Simulation summary

r2SCAN run on amorphous-phase InGaZnO4, O atom (bonded to 1 In and 3 Zn; 3.22 Å from the defect) at interstitial H (charge +1; as a hydroxyl; nearest metals Ga at 2.5 Å, Zn at 2.5 Å, Zn at 2.7 Å, Ga at 2.7 Å and Ga at 2.8 Å) (remark: not checked against measurements; a learned potential made the glass; includes a lasting rearrangement of the glass; without the cell's charged background, about 0.2 eV higher per unit of positive charge; with the core hole its sign may differ) finished: O 1s binding energy shift without final-state effects, relative to the O average in the defect-free film = -0.09 eV, O 1s BE shift (initial state only, same atom, defective minus pristine) = -0.41 eV